First-principles data

[EAM (force field)] FePd [R-3m]: compression modulus = 172 GPa
[PET-MAD-S 1.6 (machine-learned potential)] Ga2AlB2P5 [R3m]: compression modulus = 106 GPa